DFT results

## amorphous Ga-Zn-O with Ga:Zn = 2:1, O atom (bonded to 3 Ga; 3.35 Å from the defect) at an O vacancy (charge 0; the missing O was bonded to 2 Ga and 1 Zn; nearest metals Ga at 1.7 Å, Zn at 1.7 Å, Ga at 2.4 Å, Ga at 3.2 Å and Ga at 3.5 Å)
LAK on r²SCAN geometries results
remark: such values missed their lab check; a learned potential made the glass
¹⁷O quadrupolar coupling constant C_Q: 4.17 MHz

## amorphous multicomponent oxide with In, Ga and Zn cations in a mole ratio of 2:3:1, O atom (bonded to 2 In and 1 Ga; 2.69 Å from the defect) at an O vacancy holding one H (charge +1; as H on metal; the missing O was bonded to 2 In and 2 Ga; nearest metals Ga at 1.9 Å, Ga at 2.4 Å, In at 2.4 Å, In at 2.8 Å and In at 3.4 Å)
HSE06 on r²SCAN geometries results
remark: such values missed their lab check; a learned potential made the glass
¹⁷O quadrupolar coupling constant C_Q: 5.94 MHz